Simulation summary

When Ge-Si bond breaking by HF2⁻(aq) in SiGe modeled as a Ge(SiH3)(OH)2-SiH3 cluster (3 additional explicit water molecules, 1 M etchant, associative mechanism) is calculated with ωB97M-V/SMD//B3LYP-D4 (remark: this method missed its lab check; ωB97M-V's barriers for Ge and SiGe are far above those from measured etch rates), the Gibbs energy barrier at 25 °C (largest rise from the reactants or any minimum reached first) is 131.7 kJ/mol, the log10 of the Eyring rate per bond in s⁻¹ (25 °C, 1 mol/L of etchant) is -10.3 and the log10 of the second-order Eyring rate constant per bond in L mol⁻¹ s⁻¹ (25 °C, dilute limit) is -10.3.
We ran LC-ωPBE-D3(BJ)/SMD//B3LYP-D4 on the scission of the In-N bond in [In(OH)3-NH2]⁻ (a model cluster for InN in alkaline media) by OH⁻ in aqueous solution (with 3 extra water molecules treated explicitly, 1 mol L⁻¹ etchant, via hydrolysis) (remark: this method missed its lab check; continuum solvation is poor at so high a charge; the metal has fewer neighbors than in many solids, so may react far more easily than its film; the metal may hold too few waters; ωB97M-V's barriers on metals are below measured ones) and found that its Gibbs energy barrier at 25 °C (largest rise from the reactants or any minimum reached first) is 22.5 kJ/mol and its log10 of the Eyring rate per bond in s⁻¹ (25 °C, 1 mol/L of etchant) is 8.9.